With mBEEF, we obtain for orthorhombic ordered Sb0.5P0.5As2Al2 (Imm2) (at 8 GPa) a density of states within about 0.2 eV of the Fermi level of 0.281 states/eV per atom.